DFT results

SiO2/GaN structure with polar interfaces, Ga atom (bonded to 3 N at 1.89 to 2.00 Å and 1 O at 2.01 Å; 2.2 Å from the defect's centre; 0.4 Å into the GaN from the interface at the N face (000-1) of GaN) at interstitial H (charge +1; 2.5 Å into the GaN from the interface at the N face (000-1) of GaN) in a stack / PBEsol ΔSCF on HSE06 geometries (remark: atoms' shifts narrowly missed their lab check; one small model of the interface) / core-level Ga 2p binding-energy shift (relative to the same atom without the defect) 1.01 eV / initial-state part of the Ga 2p shift (relative to the same atom without the defect) 0.94 eV / final-state (screening) part of the Ga 2p shift (relative to the same atom without the defect) 0.07 eV
reduced-density amorphous InGaZnO4 (ρ = 5.24 g cm⁻³), Ga atom (neighbours O at 1.92, 1.93, 2.03 and 2.15 Å; H at 1.59 Å; nearest metal Zn at 2.95 Å; 1.59 Å from the defect) at an O vacancy holding two H (charge 0; as two H on metals; the missing O was bonded to 2 Ga and 1 Zn; nearest metals Ga at 1.9 Å, Zn at 2.1 Å, Ga at 2.2 Å, In at 3.4 Å and Ga at 3.7 Å) / r²SCAN ΔSCF (remark: not checked against measurements; a learned potential made the glass) / core-level Ga 2p binding-energy shift (relative to its element's mean in the defect-free film) 0.28 eV